N vacancy in the near-interface region of Si₃N₄ on polar-face GaN, d = 6.0 Å from interface 2 into GaN, (0001̄) N-face of GaN abutting Si₃N₄, NN: 4 Ga; HSE06 hybrid DFT (remark: one site in one model; this method missed its lab check); (+3/+1) charge transition level above the VBM of GaN 0.37 eV; energy from the +3/+1 defect transition level up to the GaN CBM 2.84 eV; ε(+3/+1) − E_VBM, a-Si₃N₄ 0.13 eV; trap depth below the conduction band of amorphous Si₃N₄, +3/+1 transition 4.31 eV; (+1/0) charge transition level above the VBM of GaN 3.03 eV; energy from the +1/0 defect transition level up to the GaN CBM 0.18 eV
interstitial H near the Al₂O₃/GaN(0001) interface, GaN side of interface 1 ((0001) Ga face, adjoining Al₂O₃), distance 2.5 Å, bonded neighbors 1 N for charge +1 and 2 Ga for charge -1; r2SCAN meta-GGA (remark: one site in one model; a metastable level in HSE06; the same calculation in HSE06 missed its lab check); (0/-1) charge transition level above the VBM of GaN 1.24 eV
near-interfacial oxygen vacancy in the SiO₂/GaN(11̄00) system, d = 4.3 Å from interface 2 into a-SiO₂, local coordination 2 × Si; r2SCAN meta-GGA (remark: one site in one model; a metastable level in HSE06; the same calculation in HSE06 missed its lab check); (+1/0) charge transition level above the VBM of GaN 1.41 eV
near-interface H_i at the GaN(0001)/pseudomorphic Al₀.₂₅Ga₀.₇₅N interface, 2.5 Å into the Al0.25Ga0.75N from interface 1, the Ga face, (0001), of GaN against Al0.25Ga0.75N, bonded to 1 Ga + 1 N at charge +1, bonded to 1 Al + 2 Ga at charge -1; r2SCAN meta-GGA (remark: one site in one model; its depth differs with its charge; the same calculation in HSE06 missed its lab check); (+1/-1) charge transition level above the VBM of GaN 2.19 eV